DFT results

Nb2OsB2 in P4/mnc by r2SCAN => bulk modulus B$_0$ 300 GPa